We ran r²SCAN on I6 O1 Si2 [No. 148] and found that its calculated energy band gap is 3.28 eV.

When Pd4Hg3Te2 [P-4m2] is calculated with r²SCAN+rVV10, the atomic volume is 22.5 Å3/atom.

When Te6 Ti5 [No. 164] is calculated with r²SCAN+rVV10 (remark: the magnetic order is undecided), the magnetization M is 0.01 μB/atom.

When Ba1 Cu2 O3 [No. 43] is calculated with r²SCAN, the magnetization M is 0.00 μB/atom.

When Ag1 Bi2 O6 Sb1 [No. 4] is calculated with r²SCAN+rVV10, the magnetization M is 0.00 μB/atom.

We ran r²SCAN on Co3 Y2 Zn14 [No. 166] and found that its atomic volume is 14.9 Å3/atom.

When Ca2OClF [I-4m2] is calculated with r²SCAN, the ρ$_{calc}$ is 2.68 g cm⁻³, the decomposition energy ΔE$_{d}$ (compound minus competing phases) is 160 meV per atom and the atomisation energy per atom is 5.08 eV/atom.

When LaMnFeCrN4 [P4/nmm] is calculated with r²SCAN, the heat of formation is -0.65 eV/atom.

We ran r²SCAN on chalcopyrite AgInS2 [I-42d] and found that its heat of formation is -0.58 eV/atom.

We ran r²SCAN on O5 W3 [No. 62] and found that its ρ$_{calc}$ is 10.54 g cm⁻³, its decomposition energy ΔE$_{d}$ (compound minus competing phases) is 79 meV per atom and its atomisation energy per atom is 6.66 eV/atom.

When Sr3IrO5 [C2/c] is calculated with r²SCAN, the atomic volume is 14.6 Å3/atom.

When the Co3 Ga2 Ge1 (010) surface [No. 65] is calculated with r²SCAN, the specific surface energy is 1.42 J m-2.

We ran r²SCAN+U+rVV10 on B-Nb$_{2}$O$_{5}$ [No. 15] (no spin) and found that its heat of formation is -2.97 eV/atom. Measurements on Nb2O5 (phase not stated) find a formation enthalpy of -1903.3 kJ/mol.

We ran r²SCAN+D4 on the Ga1 Po2 Sb1 (10-17) surface [No. 166] and found that its specific surface energy is 0.36 J m-2.

When RePdP2 [Pmn21] is calculated with r²SCAN+rVV10, the magnetization M is 0.00 μB/atom.

We ran r²SCAN on the B1 Co1 Mn1 (100) surface [No. 51] and found that its WF is 4.32 eV.